First-principles data

Within HSE06, InYZnGeN4 in C2 (remark: doubtful: it includes the strain energy of another functional's geometry) is found to have a mixing energy relative to ZnY2GeN4 and ZnIn2GeN4 in the I-42m structure of -17.18 meV per atom.